DFT results

With GGA-PBEsol, we obtain for the perovskite phase of SrTiO3 ((001) film clamped to the lattice of SrIrO3, space group Ima2, pseudocubic axes a ≤ b) (remark: the same calculation in PBEsol on the r2SCAN+rVV10 structure missed its lab check) a high-frequency dielectric constant along a of 5.94, an ε∞ along b of 5.94 and an ε∞ (E ∥ c) of 6.20.

Calculations on the gas-phase dissociative electron attachment e⁻ + InMe2(NSi2H6) → InMe(NSi2H6)⁻ + CH3 with B2GP-PLYP-D3(BJ)//ωB97X-D3(BJ) (remark: not checked against measurements) yield a thermochemical threshold at 0 K of 0.52 eV.

With GGA-PBEsol, we obtain for the step along [010] on the Al-ended (100) surface of RuAl (Pm-3m) (unreconstructed, one layer high, from the vicinal (201) surface with terraces 6.0 Å wide, lowest-energy edge termination in PBEsol at midway chemical potentials, whose least coordinated atom is Al with 6 neighbours, with 0.5 more Al atoms per period than the crystal and its terraces would have, for the Ru atom with 12 neighbours within 3.09 Å) a displacement Δz from the ideal bulk site along the outward normal of the vicinal surface of 0.10 Å, a mean bond strain with respect to the bulk crystal of -0.4 % and an εd − EF (occupied states only) of -2.48 eV.

Calculations on N on O's site in InGaZnO4 (P2/m) (with its cations ordered, on the O site with 3 In + 1 Zn neighbours at a mean 2.12 Å, net spin 1 μB at charge +4 and 2 μB at charge +3, in a metastable form at charge +3) with r²SCAN (remark: it has rearranged away from the named sites; one charge is never the lowest (negative U); an unsure charge correction; such energies were too low in their lab check) yield an optical ionization energy (vertical) for electron detrapping from charge +3 of 1.31 eV and a vertical transition energy for radiative hole capture, initial charge state +3 of 0.48 eV.

With RPBE//rev-vdW-DF2, we obtain for the reaction Al(C2H5)(EtCp)* → Al(EtCp)* + C2H5* on Al/Co-terminated CoAl(110) (remark: the program warned about an electronic state) an activation energy from the adsorbed reactant of 1.51 eV.

Calculations on the reaction SiF(NH3)(g) → SiF(g) + NH3(g) with CCSD(T)//ωB97X-D3(BJ) (remark: not checked against measurements) yield a 0 K bond dissociation energy of 0.72 eV.

With transition-state theory on PBEsol, we obtain for one Ru adatom on strained Ti(0001) (εxx = εyy = +3%) (remark: not checked against measurements) a hopping rate per path in the easiest direction at 25 °C of 4.8e+06 s⁻¹, a hopping rate per path in the easiest direction at 100 °C of 6.7e+07 s⁻¹, a hopping rate per path in the easiest direction at 250 °C of 1.4e+09 s⁻¹ and a hopping rate per path in the easiest direction at 400 °C of 7.2e+09 s⁻¹.

Calculations on a Mo_{Ga} center in α-GaN (charge +1, 2 unpaired electrons, no free-carrier scattering, 1e20 defects/cm³) with PBEsol (partly with r2SCAN force constants) + T-matrix and Boltzmann transport (remark: the same calculation in r2SCAN missed its lab check on dopants that give free carriers; the defect's scattering is probably a little low; leaves out scattering by the defect's spin or reorientation; from a small supercell, whose images affect the defect strongly) yield a mode-averaged phonon-defect scattering rate at 1 THz with only the interatomic force constants (IFCs) perturbed of 0.071 ns⁻¹, a mode-averaged phonon-defect scattering rate at 1.5 THz with only the interatomic force constants (IFCs) perturbed of 0.39 ns⁻¹, a mode-averaged phonon-defect scattering rate at 2 THz with only the interatomic force constants (IFCs) perturbed of 1.5 ns⁻¹, a mode-averaged phonon-defect scattering rate at 3 THz with only the interatomic force constants (IFCs) perturbed of 25 ns⁻¹, a mode-averaged phonon-defect scattering rate at 4 THz with only the interatomic force constants (IFCs) perturbed of 49 ns⁻¹ and a mode-averaged phonon-defect scattering rate at 6 THz with only the interatomic force constants (IFCs) perturbed of 25 ns⁻¹.

Calculations on the reaction N-H* + Ru(tmm)(CO)3 → N-Ru(CO)3(tmm·H)* (Ru(tmm)(CO)3 = tricarbonyl(trimethylenemethane)ruthenium) at a full inhibitor layer of acetic acid (bound by AcOH + NH2* → C2H3O2* + NH3; 4.3 per nm²) on amorphous Si3N4 with 4.3 NH2 and 4.3 NH per 100 Å² of surface (1.16 nm² cell, gas at 10 Pa) with transition-state theory on r2SCAN+rVV10 (remark: not checked against measurements; its edge-sharing tetrahedra may be unusually reactive; one patch of a glass that a learned potential made; other bonds change too; the slab has a lower form; with estimated vibrations) yield a log10 of the attempt frequency for reaction from the adsorbed state in s⁻¹ at 250 °C of 13.2 and a log10 k_fwd (k_fwd in s⁻¹, adsorbed reactant) at 250 °C of -11.7.

With r2SCAN+rVV10, we obtain for 7L-MoS2 in the AbA/BcB/CaC/AbA/BcB/CaC/AbA stacking configuration (sites lettered from the bottom, anions in capitals) (remark: not checked against measurements) a V_2 − V_1 (mean electrostatic potential at each layer's atoms, layers numbered from the bottom) of -46.6 mV, an interlayer electron transfer from layer 1 up to layer 2 of 1.67 ×10¹² cm⁻², a V_3 − V_2 (mean electrostatic potential at each layer's atoms, layers numbered from the bottom) of -56.0 mV, an interlayer electron transfer from layer 2 up to layer 3 of 1.77 ×10¹² cm⁻², a V_4 − V_3 (mean electrostatic potential at each layer's atoms, layers numbered from the bottom) of -56.8 mV and an interlayer electron transfer from layer 3 up to layer 4 of 1.78 ×10¹² cm⁻².

Calculations on the reaction O-Ru(C5H5)* + H2 → O-RuH* + CpH (co-reactant's ligand exchange; following O-H* + RuCp2 → O-Ru(C5H5)* + CpH; the grafted Ru is bonded to one O and one OH of the surface) on α-cristobalite SiO2(101) with single silanols (one OH per surface Si) at 4.9 per nm² (1.63 nm² cell) with transition-state theory on ωB97M-V//r2SCAN+rVV10 (remark: r2SCAN+rVV10 missed its lab check on barriers; a spin crossing wasn't calculated; the products lie above the transition state) yield a log10 k_ads→TS (k in s⁻¹) at 300 °C of -1.3 and a log10 k_ads→TS (k in s⁻¹) at 400 °C of 0.7.

Calculations on a Zn atom (bonded to 6 O; to 4 O without the defect; 3.45 Å from the defect) at an O vacancy (charge 0; the missing O was bonded to 1 In and 2 Ga; nearest metals In at 1.1 Å, Ga at 1.5 Å, Ga at 3.2 Å, Ga at 3.3 Å and Ga at 3.4 Å) in amorphous In-Ga-Zn oxide (In:Ga:Zn = 1:4:1) with r²SCAN (remark: not checked against measurements; a learned potential made the glass; includes a lasting rearrangement of the glass; with the core hole its sign may differ) yield a Zn 1s BE shift (initial state only) vs. mean Zn BE of the defect-free film of -0.04 eV and a Zn 1s binding energy shift without final-state effects, relative to the same atom in the absence of the defect of -0.50 eV.